{"formula": "Na3AgO", "sg": "Pm-3m", "xc": "DFT (r2SCAN)", "heat of formation [eV per atom]": -0.7}
{"formula": "hexagonal Ge1 Pd4 Sn1", "sg": "P6̄m2", "xc": "rSCAN", "heat of formation [eV per atom]": -0.4}